tetragonal Au9AgIn2 in #123, neutral gold monovacancy (VAu) (site 3 of 4), pure-element reservoirs, 24-atom supercell
functional: r²SCAN
defect formation energy: 0.23 eV

trigonal HfMoAs in #157, gallium on the arsenic site (GaAs) (9-fold site), 1 in every 9 substituted
functional: GGA-PBEsol
substitution energy: 1.30 eV

tetragonal TaMo8 in #139, (110) facet, slab thickness = 13.3 Å
functional: r²SCAN
surface energy: 3.05 J/m²

tetragonal Cu2ZnSnS4 in #112, neutral tin monovacancy (VSn), 32 atoms per supercell
functional: HSE
remark: doubtful: the run may have ended in a false, metastable or unconverged electronic or spin state
computed widest gap near the Fermi level: 0.980 eV
computed gap between filled and empty levels: 0.000 eV